DD-RSH-CAM run on Zr7Cu4S16 in R3m, zirconium-on-copper antisite defect, site 3a at 0 0 0.29 (remark: further charges may be stable) finished: ε(+3/+2) − Ev = 1.25 eV, Ec − ε(+3/+2) = 0.07 eV, ε(+2/+1) − Ev = 1.29 eV, Ec − ε(+2/+1) = 0.03 eV, ε(+1/0) − Ev = 1.32 eV, Ec − ε(+1/0) = 0.00 eV